We ran HSE06, on the structure from r2SCAN, of the electrons alone, at long wavelengths on Gd₂Po₂O₇ [Fd3̄m, cubic] and found that its Δn (HSE06) is 0.000 and its HSE06 refractive index is 2.334. We ran r2SCAN+rVV10 on Ba₃Th₃Au₆Sb₈ [R3, rhombohedral] and found that its bulk modulus B is 73 GPa. When aluminium antimonide (AlSb) [P6₃mc, hexagonal] is calculated with r2SCAN+rVV10, the heat of formation is -0.2 eV per atom. In the lab, AlSb (cubic, F-43m) shows a formation enthalpy of -50.2 kJ/mol (298 K). We ran HSE06, with r2SCAN's spin-orbit correction on MgIn₂Te₂Se₂ [C2, monoclinic] (wavelength: 430, thickness: 400, diameter: 20, bias: 0.8, gap: HSE06, bands: semilocal) and found that its theoretical photodiode band gap is 1.77 eV. When FeTaTe3 [P21/m] is calculated with Boltzmann equation in r2SCAN+rVV10 (remark: without scattering by spins), the ratio of κL in the most conductive direction to that in the least conductive at 300 K (Boltzmann transport, r²SCAN) is 7.24, the κ_lat along the lowest-conductivity axis (T = 300 K, r2SCAN+rVV10) is 1.03 W m⁻¹ K⁻¹ and the direction-averaged lattice contribution to the thermal conductivity at 300 K from Boltzmann transport theory at the r2SCAN level is 4.39 W m⁻¹ K⁻¹. When Pd₃Te₄ [Fd3̄m, cubic] is calculated with r2SCAN, the ωln is 10.4 meV, the clean-limit London penetration depth (r2SCAN) is 65 nm, the r2SCAN superconducting coherence length in the clean limit is 1143 nm and the r2SCAN-calculated λ × mean-squared phonon energy is 80 meV². When Cr(SO₄)F [C2/c, monoclinic] is calculated with HSE06, the largest atom-resolved magnetic moment is 2.41 μ_B, the saturation magnetisation μ_0M_s is 0.00 T and the energy advantage of parallel spin alignment over the best alternative arrangement is -5 meV per magnetic atom. When RaZrSe3 [P63/mmc] is calculated with r2SCAN+rVV10, the volume per atom is 29 A^3/atom. We ran r2SCAN+rVV10 on Bi₉Te [C2/m, monoclinic] (non-spin-polarized) and found that its volume per atom is 35 A^3/atom. We ran r2SCAN on La4In3 [I4/mmm] and found that its rigidity modulus is 19 GPa and its Young's modulus E is 49 GPa. We ran r2SCAN+rVV10 on Ga3N2O2F11 [C2/m] and found that its bulk modulus B is 69 GPa. When MoTeCl₃O₂F₃ [Cm, monoclinic] is calculated with HSE06, the theoretical band gap is 4.2 eV. We ran HSE06+D3 on Mo₂CCl₂ [P3̄m1, trigonal] and found that its theoretical band gap is 1.3 eV. We ran r2SCAN+rVV10 on CsRbHfO₃ [Pnma, orthorhombic] and found that its volume per atom is 20 A^3/atom. We ran r2SCAN on FeB4 [P42/nmc] and found that its heat of formation is 0.1 eV per atom. When sulvanite-type copper tantalum selenide [P4̄3m, cubic] (carriers: holes) is calculated with PBEsol, with the gap widened to HSE06's, the optical dielectric constant ε∞ with the gap opened to match HSE06 is 5.9 and the static dielectric constant with the band gap corrected to the HSE06 value is 6.2. When K2Na5F [P-3m1] is calculated with r2SCAN, the ρph(300 K) along the best-conducting direction (r2SCAN) is 4.53 μΩ cm, the r2SCAN electrical resistivity anisotropy ratio (max/min) is 32.15, the phonon-limited resistivity at 77 K from the Ziman formula (r2SCAN) is 1.35 μΩ cm, the r2SCAN relative temperature coefficient of the electron-phonon resistivity, d(ln ρ)/dT, at 300 K is 0.346 % per K, the electron transport lifetime τtr at 300 K (Drude model, r2SCAN) is 37.0 fs and the unscreened plasma frequency ωp from the r²SCAN functional is 4.45 eV. We ran AMSET without the carriers' screening of phonons (r2SCAN's bands fitted to HSE06's, with spin-orbit coupling) on alpha-HgS [P3121] (temperature: 600, bands: hse06, carriers: electrons, doping: 19) and found that its Seebeck coefficient calculated with AMSET at 600 K and an electron concentration of 10¹⁹ cm⁻³ is -329 μV/K, its maximum n-type power factor at 600 K (AMSET) is 5.6 μW/(cm K²), its AMSET-calculated best-axis power factor (PF) at 600 K, maximized over electron concentration is 7.4 μW/(cm K²), its best-to-worst-axis S²σ ratio at 600 K from AMSET, at the electron concentration that maximizes the best-axis S²σ is 1.6 and its ZT at optimal n-type doping (T = 600 K, assumed κL) is 0.23. When MgW₂O₆ [P4₂/mnm, tetragonal] (temperature: 300) is calculated with Boltzmann equation in PET-MAD, on a structure that the potential relaxed and DFT didn't, the off-diagonal fraction κOD/κL at 300 K (phonon Boltzmann transport, MLFF) is 4.00 %, the MLIP-BTE ratio of four-phonon to total scattering for heat-conducting modes at T = 300 K is 5.0 %, the thermal-conductivity-weighted median phonon mean free path at 300 K from the BTE with a machine-learning interatomic potential is 39.0 nm, the κL along a at 300 K (MLIP, BTE) is 10.51 W m⁻¹ K⁻¹, the κph,b (300 K, MLIP + BTE) is 10.51 W m⁻¹ K⁻¹ and the c-axis lattice thermal conductivity at 300 K from the Boltzmann transport equation with a machine-learned potential is 8.85 W m⁻¹ K⁻¹. We ran HSE06 on BeSiSe₃ [Cc, monoclinic] and found that its theoretical Eg (direct) is 2.06 eV. When BeSiS₃ [C222₁, orthorhombic] is calculated with Slack's formula on r2SCAN+rVV10's elastic constants, the κL (Slack, 300 K) is 12.8 W m⁻¹ K⁻¹. We ran r2SCAN+U on WO3 [P21/c] and found that its density ρ is 7.16 g/cm³. When WO3 (triclinic, P-1) is measured, the density is 7.16 g/cm³. We ran HSE06 on Sr₃Zn₃Sb₄ [I4̄3d, cubic] and found that its theoretical Eg (direct) is 0.91 eV. We ran r2SCAN on CaTiTa₃V₂Co₂Ru₄Sb₇ [P1, triclinic] and found that its density ρ is 9.00 g/cm³, its energy above the convex hull of competing phases is 150 meV/atom and its cohesive energy Ec is 4.98 eV per atom.